Computed values

We ran DFT-HSE06 on ZnCuAuRh in F-43m and found that its D(E) averaged from about 0.2 eV below to about 0.2 eV above E_F is 0.151 states/eV per atom and its mean Fermi speed is 11.25 10⁵ m/s.
When the (110) Al4Pd5Mg surface in P4/mmm (6.4 Å thin film) is calculated with DFT-HSE06, the D(E) averaged from about 0.2 eV below to about 0.2 eV above E_F is 0.307 states/eV per atom.
We ran SCAN+rVV10 on the (0001) surface of Ni3Fe in P63/mmc (4.0 Å film) and found that its D(E) averaged from about 0.2 eV below to about 0.2 eV above E_F is 0.796 states/eV per atom, its spin polarisation in the vicinity of the Fermi level is -60.24 % and its largest atomic spin magnetic moment is 3.215 μB.
When the (11-20) Ti2NbSiC4 surface in P3m1 (4.9 Å thin film) is calculated with rMS-RPBEl, the D(E) averaged from about 0.2 eV below to about 0.2 eV above E_F is 0.213 states/eV per atom.
When RhMgSi2 in Cmcm is calculated with HSE12s, the D(E) averaged from about 0.2 eV below to about 0.2 eV above E_F is 0.241 states/eV per atom.
When the (10-10) In3Ti3Sc surface in P63/m (14.2 Å thin film) is calculated with DFT-r2SCAN, the D(E) averaged from about 0.2 eV below to about 0.2 eV above E_F is 1.072 states/eV per atom.
We ran mBEEF on NiTiHfSi3 in Amm2 and found that its D(E) averaged from about 0.2 eV below to about 0.2 eV above E_F is 0.676 states/eV per atom.
We ran DFT (LDA) on the (10-11) Cu2Ni surface in P-3m1 (10.2 Å thin film) and found that its D(E) averaged from about 0.2 eV below to about 0.2 eV above E_F is 0.680 states/eV per atom.
We ran DFT-r2SCAN on the (11-20) surface of Ru2PtNiAl4 in R-3m (10.5 Å film) (remark: doubtful) and found that its D(E) averaged from about 0.2 eV below to about 0.2 eV above E_F is 0.353 states/eV per atom.
When a (11-20) film of CsPtF6 (about 8 Å thick (on the ordered crystal's own axes), with Cl for the outermost F) is calculated with DFT (LDA), the D(E) averaged from about 0.2 eV below to about 0.2 eV above E_F is 0.741 states/eV per atom.
When the (110) Zn2ZrMg surface in Fm-3m (16.1 Å thin film) is calculated with DFT-HSE06, the D(E) averaged from about 0.2 eV below to about 0.2 eV above E_F is 0.319 states/eV per atom.
We ran HSE06+D3(BJ) on a sheet of In2Sb2S3Te3 in Pm (2 layers) and found that its D(E) averaged from about 0.2 eV below to about 0.2 eV above E_F is 0.107 states/eV per atom.
We ran rVV10 on MnSbTe in P3m1 and found that its D(E) averaged from about 0.2 eV below to about 0.2 eV above E_F is 0.502 states/eV per atom, its mean Fermi speed is 6.125 10⁵ m/s, its spin polarisation in the vicinity of the Fermi level is -1.92 %, its Hill shear modulus is 14.30 GPa, its E_VRH is 37.93 GPa and its elastic stiffness constant C11 is 62.17 GPa.
We ran mTASK on Zr2Si in I4/mmm and found that its D(E) averaged from about 0.2 eV below to about 0.2 eV above E_F is 0.531 states/eV per atom.
When the (101) Ag2Pt3 surface in I4/mmm (8.3 Å thin film) is calculated with DFT-r2SCAN, the D(E) averaged from about 0.2 eV below to about 0.2 eV above E_F is 0.776 states/eV per atom.
When the (10-10) Ag3Pd2Mg3 surface in P-62m (12.6 Å thin film) is calculated with optB88-vdW, the D(E) averaged from about 0.2 eV below to about 0.2 eV above E_F is 0.312 states/eV per atom.
When the (110) SbAs2Se6 surface in C2/c (15.8 Å thin film) is calculated with vdW-DF3-opt2 (remark: doubtful), the D(E) averaged from about 0.2 eV below to about 0.2 eV above E_F is 0.241 states/eV per atom.
When the (100) Ga2Zn2Y surface in P4/nmm (8.1 Å thin film) is calculated with r²SCAN+SOC, the D(E) averaged from about 0.2 eV below to about 0.2 eV above E_F is 0.409 states/eV per atom.
We ran DFT-HSE06 on Sn2Mg2Sr in P4/nmm and found that its D(E) averaged from about 0.2 eV below to about 0.2 eV above E_F is 0.140 states/eV per atom.
We ran DFT (LDA) on a (001) thin film of Ru6Mo (≈12-Å-thick layer, film plane {210} in the underlying cubic frame) and found that its D(E) averaged from about 0.2 eV below to about 0.2 eV above E_F is 1.165 states/eV per atom.
When the (11-20) Y2Mg4Ca3 surface in P-3m1 (11.0 Å thin film) is calculated with DFT-HSE06, the D(E) averaged from about 0.2 eV below to about 0.2 eV above E_F is 0.883 states/eV per atom.
We ran SG4 on the (11-20) Y3C2 surface in P-3m1 (3.6 Å thin film) and found that its D(E) averaged from about 0.2 eV below to about 0.2 eV above E_F is 0.466 states/eV per atom.
We ran r²SCAN+rVV10 on the (010) ZnNiRh4 surface in C2/m (7.9 Å thin film) and found that its D(E) averaged from about 0.2 eV below to about 0.2 eV above E_F is 1.537 states/eV per atom.
We ran DFT-PBEsol on the (100) Pd3Ca2Sb2 surface in C2/m (14.9 Å thin film) and found that its D(E) averaged from about 0.2 eV below to about 0.2 eV above E_F is 0.501 states/eV per atom.